Computed values

compound  case  functional  remark  result
surface reaction MoO₂(C₂H₅)F(ads) + H(ads) → MoO₂F(ads) + C₂H₆(ads) on Mo(110)  -  harmonic transition-state theory on RPBE//rev-vdW-DF2  the saddle is only one stage's, and another may be higher; DFT didn't follow the whole path  log10 of the forward rate constant in s⁻¹ (200 °C, per site at unit coverages) 7.6; log10 of the forward rate constant in s⁻¹ (300 °C, per site at unit coverages) 8.6; log10 of the forward rate constant in s⁻¹ (400 °C, per site at unit coverages) 9.4; log10 of the backward rate constant in s⁻¹ (300 °C, per site at unit coverages) 5.8
porous low-k organosilicate glass (SiCOH) with two methyl groups per three Si atoms (simulated as Si₂₇C₁₈O₄₅H₅₄)  reaction Si-CH3 + H2O → Si-OH + CH4 of one molecule with one Si-CH3 bond, one bond chosen for a low TS, 1.83 Å long, coordination 3 O + 1 C at the attacked Si and 3 H + 1 Si at the leaving C, angles to the bond at that C 110°, 110°, 112°  r2SCAN on r2SCAN+rVV10 geometries  barely checked against measurements; the glass is a bond-switching model; probably about 0.2 eV too low, to judge by coupled cluster on molecules  transition-state energy (relative to the free gas and the empty glass) 1.73 eV; activation barrier (from the molecule's lowest state beside the bond) 2.00 eV
bimolecular gas-phase abstraction step H + Zn(CH₃)₂ → Zn(CH₂)(CH₃) + H₂  -  transition-state theory with Eckart tunneling on CCSD(T)//ωB97X-D3(BJ)  this method's rates of abstraction were about tenfold off measurements; its basis overbinds saddles with such heavy atoms, so the barrier is probably too low  log10 of the rate constant in cm³ molecule⁻¹ s⁻¹ (100 °C, high-pressure limit) -15.0; log10 of the rate constant in cm³ molecule⁻¹ s⁻¹ (200 °C, high-pressure limit) -14.1; log10 of the rate constant in cm³ molecule⁻¹ s⁻¹ (300 °C, high-pressure limit) -13.4; log10 of the rate constant in cm³ molecule⁻¹ s⁻¹ (400 °C, high-pressure limit) -12.9
Cl⁻ + Au(NH₃)⁺ ion-pair channel of gas-phase AuCl(NH₃) under electron impact  -  B2GP-PLYP-D3(BJ)//ωB97X-D3(BJ)  not checked against measurements  thermochemical threshold energy at 0 K 7.63 eV
Mg-Si co-doped wurtzite GaN with 8.33% Mg and 8.33% Si on the cation sites  film orientation (0001), -2% biaxial strain, Ga₄₀Mg₄Si₄N₄₈ simulation cell, one quasi-random structure  DFT-PBEsol  the same calculation in r2SCAN+rVV10 missed its lab check  optical permittivity perpendicular to c 5.52; optical permittivity along c 5.86
uncovered (10-10) face of ZnO in the wurtzite structure  reaction MoO2Cl* → MoO2* + Cl* (further dissociation; following MoO2Cl2 → MoO2Cl* + Cl*; the grafted Mo is bonded to two O of the surface), periodic surface cell, 1.34 nm²  transition-state theory on RPBE//r2SCAN+rVV10  not checked against measurements  log10 of the rate constant of crossing the barrier in s⁻¹ (100 °C) 11.4; log10 of the rate constant of crossing the barrier in s⁻¹ (200 °C) 11.8; log10 of the rate constant of crossing the barrier in s⁻¹ (300 °C) 12.1
OH-terminated amorphous HfO₂ (6.7 OH nm⁻²)  reaction O-H* + HfI4 → O-HfI3* + HI, 1.19 nm² slab cell, gas phase at 10 Pa  transition-state theory on rev-vdW-DF2//r2SCAN+rVV10  this method missed its lab check on sticking probabilities; one patch of a glass that a learned potential made; with estimated vibrations  log10 of the net rate per site in s⁻¹, ignoring competing reactions (150 °C) 4.0; log10 of the net rate per site in s⁻¹, ignoring competing reactions (250 °C) 3.9; log10 of the net rate per site in s⁻¹, ignoring competing reactions (350 °C) 3.9; log10 of the net rate per site in s⁻¹, ignoring competing reactions (450 °C) 3.9
Ir(111) with a terrace F coverage of 3.9 nm⁻²  etch step *IrF5 + *F → IrF6(g) (the Ir is an adatom, and takes F from the terrace), 1.02 nm^2 surface supercell  RPBE//r2SCAN+rVV10  not checked against measurements  reaction energy (to the adsorbed product in its lowest form found) -0.03 eV
Hacac adsorbed on Al/Co-terminated CoAl(110)  Hacac: acetylacetone (enol)  rev-vdW-DF2  this method missed its lab check  adsorption energy (negative if bound) -1.55 eV; formation energy (against CH4(g), H2O(g) and H2(g)) 3.75 eV
K adatom on freestanding O-doped divacancy graphene with 4 O atoms substituted at the vacancy edge  at its landing site  r2SCAN+rVV10  this method missed its lab check  distance from the sheet's mid-plane 1.86 Å
gaseous V(NMe2)  name: (dimethylamido)vanadium  ωB97M-V//ωB97X-D3(BJ)  not checked against measurements  vertical ionization energy 6.18 eV; adiabatic ionization energy 6.08 eV; vertical electron affinity 0.59 eV; adiabatic electron affinity 0.66 eV; anion vertical detachment energy 0.67 eV
HF-assisted hydrolysis of the Si–Ge bond in the SiGe cluster model SiH₂(GeH₃)-GeH₃ in aqueous solution  direct mechanism with no adduct intermediate, 3 additional explicit waters, etchant concentration 1 mol/L  ωB97M-V/C-PCM//B3LYP-D4  this method missed its lab check; ωB97M-V's barriers for Ge and SiGe are far above those from measured etch rates  Gibbs energy barrier at 25 °C (largest rise from the reactants or any minimum reached first) 136.2 kJ/mol; log10 of the Eyring rate per bond in s⁻¹ (25 °C, 1 mol/L of etchant) -11.1
the gas-phase dissociation WEtF5⁺ → WEtF4⁺ + F  -  ωB97M-V//ωB97X-D3(BJ)  not checked against measurements  dissociation energy at 0 K 2.77 eV
gaseous TiBr4  name: titanium tetrabromide  binary-encounter-Bethe (BEB) theory on Hartree-Fock orbitals with an ωB97M-V threshold  not checked against measurements; Hartree-Fock's electronic state may differ from DFT's  total electron-impact ionization cross section at 100 eV 17.0 Å²; total electron-impact ionization cross section at 200 eV 13.0 Å²; total electron-impact ionization cross section at 500 eV 7.36 Å²; total electron-impact ionization cross section at 1000 eV 4.41 Å²
amorphous InGaZnO₄ with a surface OH density of 6.9 nm⁻²  Ta atom (bonded to 5 N, and to O of the surface) of intact adsorbed Ta(NMe2)5, surface coverage 0.86 nm⁻²  PBEsol ΔSCF on r2SCAN+rVV10 geometries  not checked against measurements; one small patch, and a learned potential made the glass; the surface is metastable, as it has a lower form; at best metastable, as a reacted form is lower; less sure for a transition metal in a compound  core-level Ta 4f7/2 binding-energy shift (relative to Ta bonded to 5 N in gaseous Ta(NMe2)5) 0.05 eV
amorphous InGaZnO_x (In/Ga/Zn molar ratio 1/3/2)  Zn atom (neighbours O at 1.89, 1.94 and 1.99 Å; H at 1.68 Å; nearest metal Ga at 3.16 Å; 1.68 Å from the defect) at an O vacancy holding one H (charge 0; as H on metal; the missing O was bonded to 2 Ga and 1 Zn; nearest metals Ga at 1.6 Å, Ga at 1.9 Å, Zn at 2.2 Å, Ga at 3.2 Å and Ga at 3.3 Å)  LAK on r2SCAN geometries  not checked against measurements; a learned potential made the glass; the isotropic part lacks core polarization; this form is never the stable one in HSE06  isotropic ⁶⁷Zn hyperfine coupling 71.4 MHz; principal ⁶⁷Zn hyperfine value (smallest in size) 64.4 MHz; principal ⁶⁷Zn hyperfine value (middle in size) 66.2 MHz; principal ⁶⁷Zn hyperfine value (largest in size) 83.7 MHz